Simulation summary

1. beta-Ga2O3 [C2/m], complex of an oxygen vacancy defect and calcium replacing gallium, charge +2, spin 1/2, on the Ga site with 4 O at a mean 1.84 Å and the O site with 3 Ga at a mean 1.91 Å, about C1 symmetry, nucleus: O with 2 Ga at 1.90 to 2.06 Å and 1 Ca at 2.34 Å, with the most spin: r²SCAN on HSE06 geometries (remark: in a test radical the isotropic part was over 25% off the all-electron value) isotropic ¹⁷O hyperfine coupling a -98.1 MHz, axial ¹⁷O hyperfine coupling b (A∥ = a + 2b) -113 MHz
2. Tm-doped antipolar orthorhombic Pbca Hf0.5Zr0.5O2 with 12.5% Tm on the cation sites and 3.12% charge-compensating O vacancies on the O sites, fully relaxed Hf14Zr14Tm4O62 supercell, one special quasi-random structure: r²SCAN+rVV10 effective coordination number of Tm 6.7, mean bond length of Tm 2.265 Å, effective coordination number of Hf 6.6, mean bond length of Hf 2.124 Å, effective coordination number of Zr 6.6, mean bond length of Zr 2.142 Å
3. slab model of the tetragonal Hf0.5Zr0.5O2 (001) surface (P42/nmc, free-standing, 6 cation layers), clean film at a biaxial strain of +1.5%, Hf planes alternating with Zr planes, indexed to a 3.6 × 3.6 × 5.2 Å bulk cell: r²SCAN+rVV10 (remark: not checked against measurements) in-plane stress along the cell's 5.14 Å edge (of the equally strained bulk crystal, positive if tensile) 8.76 GPa, in-plane stress perpendicular to the cell's 5.14 Å edge (of the equally strained bulk crystal, positive if tensile) 8.74 GPa, in-plane shear stress magnitude along the cell's 5.14 Å edge (of the equally strained bulk crystal) 0.03 GPa
4. wet-etch step in which H3PO4 cleaves the Si-O bond of Si(CH2CH2CF3)(OH)2-OSiH3, a cluster representing a low-κ film or a silane monolayer, in aqueous solution, extra explicit waters: 3, etchant: 1 M, mechanism: associative: PBE0-D3(BJ)/SMD//B3LYP-D4 (remark: this method missed its lab check; in ωB97M-V/SMD it lies below a neighboring minimum, so is no barrier from that side) Gibbs energy of the second transition state relative to the separated reactants (Si-O breaks, 25 °C) 69.3 kJ/mol
5. WOF4 + BCl3 → W(BCl2O)ClF4 (addition, gas phase): transition-state theory with Eckart tunneling on ωB97M-V//ωB97X-D3(BJ) (remark: not checked against measurements; may be far slower at low pressure) log10 of the reaction probability per collision (100 °C, high-pressure limit) -12.3, log10 of the reaction probability per collision (200 °C, high-pressure limit) -10.8, log10 of the reaction probability per collision (300 °C, high-pressure limit) -9.8, log10 of the reaction probability per collision (400 °C, high-pressure limit) -9.0
6. added argon atom in amorphous TiSi, averaged over structural models, ZPE neglected: DFT-r2SCAN (remark: not checked against measurements; a site's energy may be too low, if the glass itself settled; a most stable site has a host atom moved to another place, and a lower one may have been missed; a learned potential made the glass) solution energy at the most stable site (per atom, from Ar gas) 4.19 eV
7. ferroelectric orthorhombic HfO2, complex of titanium replacing hafnium and aluminum replacing hafnium, charge 0, spin 1/2, about C1 symmetry, nucleus: O with 1 Al at 1.88 Å, 1 Hf at 2.23 Å and 1 Ti at 2.70 Å, with the most spin: PBEsol on HSE06 geometries (remark: a lower, rearranged state exists; the electron may be partly the host's own) isotropic ¹⁷O hyperfine coupling a -28.6 MHz, axial ¹⁷O hyperfine coupling b (A∥ = a + 2b) -91.5 MHz, quadrupole coupling eQVzz/h of ¹⁷O -9.08 MHz, net spin on the atom (in its Voronoi cell) 0.601 electrons
8. Ga-Zn-O in the amorphous phase (Ga:Zn at. ratio 1:1), Zn atom (bonded to 4 O; 2.38 Å from the defect) at an O vacancy holding two H (charge +2; as one H on metal and a hydroxyl; the missing O was bonded to 2 Ga and 1 Zn; nearest metals Ga at 1.8 Å, Zn at 2.2 Å, Ga at 2.9 Å, Zn at 3.1 Å and Ga at 3.2 Å): DFT-r2SCAN (remark: such values missed their lab check; a learned potential made the glass) quadrupole coupling C_Q of ⁶⁷Zn 17.4 MHz, field-gradient asymmetry η 0.76
9. α-Al2O3 [R-3c], Os on Al's site, charge 0, spin 1/2, about C3 symmetry, nucleus: Os with 6 O at 2.02 to 2.04 Å, part of the defect and with the most spin: DFT-HSE06 (remark: transition-metal guests' couplings missed their lab check; much of the isotropic part may be the PAW potential's error; the PAW potential made test molecules' isotropic parts too large; the orbital term is left out, and may be large; the isotropic part lacks core polarization; in a test radical the isotropic part was over 25% off the all-electron value) principal ¹⁸⁹Os hyperfine value (smallest in size) -147 MHz, principal ¹⁸⁹Os hyperfine value (middle in size) -386 MHz, principal ¹⁸⁹Os hyperfine value (largest in size) -386 MHz
10. amorphous In2O3, O atom (bonded to 4 In; 3.00 Å from the defect) at an O vacancy (charge +2; the missing O was bonded to 3 In; nearest metals In at 2.1 Å, In at 2.2 Å, In at 2.4 Å, In at 2.8 Å and In at 3.3 Å): DFT-r2SCAN (remark: not checked against measurements; a learned potential made the glass; without the cell's charged background, about 0.2 eV higher per unit of positive charge; with the core hole its sign may differ) initial-state O 1s binding-energy shift (relative to its element's mean in the defect-free film) 0.28 eV, initial-state O 1s binding-energy shift (relative to the same atom without the defect) 0.10 eV
11. OOH adsorbed on Mo(110) precovered with 2.9 (CH3)3CN per nm², 1.75 nm² cell: rev-vdW-DF2 (remark: this method missed its lab check on clean surfaces; an adsorbed state may be short-lived; only a state on top of the layer, and a chemisorbed one may have been missed) formation energy (against H2O(g) and H2(g)) 4.55 eV
12. pristine (10-10) surface of wurtzite ZnO, ordered monolayer of the sulfonic acid C4H10O3S (R-SO3H → RSO3* + H*, R = butyl, H* on a surface anion), coverage 2.98 molecules nm⁻², 1 per surface cell: r²SCAN+rVV10 on rev-vdW-DF2 geometries (remark: this kind of calculation missed its lab check; such changes were mostly too negative) change in work function on coating (the step in the vacuum level, with no band bending) 0.36 eV
13. Pt(CH2)(CH3)(cod) adsorbed on Pt(111), cod: 1,5-cyclooctadiene: RPBE//rev-vdW-DF2 (remark: the same calculation in rev-vdW-DF2 missed its lab check; an adsorbate's ring lies on the surface, and has nearly left its metal) formation energy (against Pt(s), CH4(g) and H2(g)) 12.04 eV
14. SrTiO3 glass, reaction Sr-O + NH3 → Sr-NH2 + H-O of one molecule with one Sr-O bond, one 2.5 Å bond taken as typical, Sr (attacked, 8 O neighbours) and O (leaving, 1 Ti and 3 Sr neighbours at 94°, 106° and 114° to the bond), molecule at the site, pre-reaction: r²SCAN+rVV10 (remark: a learned potential made the glass; other bonds change too) distance from the attacked Sr to the leaving O 2.59 Å, distance from the attacked Sr to the molecule's N 2.91 Å, distance from the molecule's N to the transferred H 1.03 Å, distance from the leaving O to the transferred H 1.94 Å
15. pristine Si(100) in the p(2×2) buckled-dimer reconstruction after an uptake of 5.1 HCl nm⁻², recoil ejection of H from the surface, T = 0 K, cell area A = 1.18 nm², outward recoil ⊥ surface, H bound to 1 surface Si, height −0.81 Å relative to the topmost atom: HSE06 on r²SCAN geometries (remark: the same calculation in r2SCAN missed its lab check on differences between elements' cohesive energies) frozen-atom removal energy (to take neutral H far away with every atom frozen) 3.59 eV
16. RuTi [Pm-3m], K migration by the vacancy mechanism, on Ti's site, paired with a vacancy of Ti: DFT-r2SCAN Bader charge of K (in the lowest state) 0.49 e, magnetic moment of K (in the lowest state) 0 μB, relaxation volume (in the lowest state) 4.2 Å³, shortest K-Ru distance (in the lowest state) 2.68 Å, shortest K-Ti distance (in the lowest state) 3.11 Å
17. gas-phase protolysis InCp + CH3C(O)OH → In(CH3C(O)O) + CpH: PW6B95-D3(BJ)//ωB97X-D3(BJ) reaction enthalpy at 298 K 7.7 kJ/mol
18. α-quartz O2Si, complex of an oxygen interstitial and hafnium replacing silicon, charge +2, spin 1, about C1 symmetry, nucleus: O with 1 Si at 1.62 Å and 1 Hf at 1.93 Å, 2.57 Å from the atom with the most spin: r²SCAN on HSE06 geometries quadrupole coupling eQVzz/h of ¹⁷O -2.97 MHz, net spin on the atom (in its Voronoi cell) 0.044 electrons
19. rock-salt MgO, nickel replacing magnesium, charge 0, spin 1, about Oh symmetry, nucleus: Ni with 6 O at 2.11 Å, part of the defect and with the most spin: PBEsol on HSE06 geometries net spin on the atom (in its Voronoi cell) 1.541 electrons
20. amorphous In-Ga-Zn-O (In:Ga:Zn = 1:2:1), O atom (bonded to 1 In, 1 Ga and 1 Zn; 3.58 Å from the defect) at interstitial H (charge -1; as a hydroxyl; nearest metals Zn at 2.3 Å, Ga at 2.6 Å, In at 2.7 Å, In at 2.7 Å and In at 2.8 Å): DFT-r2SCAN (remark: not checked against measurements; a learned potential made the glass; metals trap two of the electrons, and in HSE06 such forms are almost never as stable as charge +1; includes a lasting rearrangement of the glass; without the cell's charged background, about 0.2 eV higher per unit of positive charge; with the core hole its sign may differ) initial-state O 1s binding-energy shift (relative to its element's mean in the defect-free film) -0.26 eV, initial-state O 1s binding-energy shift (relative to the same atom without the defect) 0.01 eV
21. H interstitial near the amorphous La2O3/amorphous HfO2 interface, host a-HfO2, depth from interface 1: 2.6 Å, bonded neighbors: 1 O at q = +1, 1 Hf and 2 La at q = -1: DFT-r2SCAN (remark: one site in one model; a metastable level in HSE06; the H stays a proton, with its electrons on the stack's own atoms; a charge may be bound only by the small cell; its depth differs with its charge; the same calculation in HSE06 missed its lab check) transition level above valence band of amorphous La2O3 (0/-1) 0.76 eV
22. cubic AlRu [Pm-3m], tantalum atoms randomly occupying aluminum lattice sites, 6.1 defects per 100 lattice sites, i.e. 12% of the Al sublattice, static lattice, directionally averaged: LDA + Kubo-Greenwood on PBEsol geometries residual resistivity 25.1 μΩ cm, residual resistivity per defect concentration 4.1 μΩ cm per % of sites
23. eighth transition state in the aqueous cleavage of the Si-N bond of Si(NH2)2F-N(SiH3)2 (a cluster model of silicon nitride) by water (helped by NH3), 3 further explicit waters, etchant at 1 mol/L, associative path; at this point: Si-N breaks: B3LYP-D4/C-PCM Si-N distance (bond to the leaving group) 2.504 Å, magnitude of the imaginary frequency 92 cm-1
24. amorphous In-Ga-Zn-O (In:Ga:Zn = 1:3:6), O atom (neighbours Ga at 1.85 Å (which has 3 O), Zn at 1.96 Å (4 O), In at 2.14 Å (5 O); 3.1 Å from the defect) at an O vacancy holding one H (charge 0; as H on metal; the missing O was bonded to 1 Ga and 3 Zn; nearest metals Zn at 1.6 Å, Ga at 1.8 Å, Zn at 2.2 Å, Zn at 2.7 Å and Zn at 3.5 Å): DFT-r2SCAN (remark: not checked against measurements; a learned potential made the glass; this form is never the stable one in HSE06) isotropic ¹⁷O hyperfine coupling -74.0 MHz, principal ¹⁷O hyperfine value (smallest in size) -60.0 MHz, principal ¹⁷O hyperfine value (middle in size) -60.0 MHz, principal ¹⁷O hyperfine value (largest in size) -102 MHz